[r2SCAN meta-GGA] MnP-type NiSi (111) twin boundary with Co in place of Ni, 0.88 solute atoms/nm² (remark: the solute's site lies off the boundary plane): minimum Co-Si distance = 2.24 Å, minimum Co-Ni distance = 2.60 Å, GB expansion along the plane normal, referenced to the clean GB = -0.01 Å